BaAg₂SiTeS₂Se (space group No. 1) was studied in PBEsol (remark: doubtful), where its m_e* equals 0.49 m_0.
Within HSEsol, Y₃AlTe₆ (space group No. 148) is found to have a calculated minimum vertical band gap of 1.667 eV.
Within HSE06, Ga2STe2 (space group Imm2) (+0.75% biaxial strain in the (100) plane) is found to have a calculated minimum vertical band gap of 2.398 eV, a total energy per atom referenced to zero strain of 0.503 meV atom⁻¹ and a mean in-plane stress σ_∥ (positive = tensile) of 0.482 GPa.
ScHfGa₄ (space group No. 216) was studied in AM05, where its average DOS within approximately ±0.2 eV of the Fermi level equals 0.360 states/eV per atom.
lithium aluminum disulfide (space group No. 122) was studied in PBEsol, where its lowest optical-branch frequency at the BZ center (negative for an imaginary mode) equals 124.2 1/cm.
Within r2SCAN, GaVO4 (space group Pnc2) (on the lattice of GaNbO4) is found to have a m_h* (harmonic average over directions) of 1.909 m_0.
Within TM, TaNiPt (space group No. 12) (at 1.5 GPa) (remark: doubtful: the average over energy may be far from the value at the Fermi level itself, and can even change the other way) is found to have an average DOS within approximately ±0.4 eV of the Fermi level of 0.464 states/eV per atom.
Rb₂ZrI₃Br₃ (space group No. 166) (at 2 GPa) was studied in HSE06, where its calculated minimum vertical band gap equals 2.637 eV.
Within PBEsol, RhCo₃Ni₂ (space group No. 38) (+1.2% biaxial strain in the (001) plane) is found to have a maximum first-shell bond length around nickel of 2.626 angstrom and a strain along the (001) plane normal of -0.976 %.
CO2 (space group P42/mnm) (at 0.5 GPa) was studied in r2SCAN+D3(BJ), where its lowest optical-branch frequency at the BZ center (negative for an imaginary mode) equals 111.3 1/cm.
Within r2SCAN, RuNi₃Ge₂Si₂ (space group No. 38) (+2% uniaxial strain along [010], other dimensions held) is found to have a ⟨d_NN⟩ of 2.377 angstrom, a shortest Ge nearest-neighbour distance of 2.381 angstrom and a maximum first-shell bond length around germanium of 2.810 angstrom.
CuZnO2 (space group P3m1) (+1% uniaxial strain along [1-100]) was studied in PET-OMat-S (machine-learned potential), where its total energy per atom referenced to zero strain equals 0.423 meV atom⁻¹ and its uniaxial stress σ (positive in tension) equals 1.076 GPa.